formula  symmetry  method  result
tetragonal PdCs₂Se₄  I4̄2d, tetragonal  r2SCAN+rVV10  mass that the first step takes up as O2 3.1 %
tetragonal lead fluoride iodide  P4/nmm, tetragonal  HSE06 hybrid DFT  calculated band gap 2.89 eV